First-principles data

P-6m2 WC(10-10) on P4mm PbTiO3(100) was studied in r2SCAN+rVV10 (remark: this method failed a lab check: work of separation), where its work of separation equals 1.39 J/m².

PtSe2 on WSe2 was studied in HSE06 with r2SCAN's spin-orbit shift, where its calculated lower sheet's gap equals 1.72 eV and its calculated upper sheet's gap equals 1.74 eV.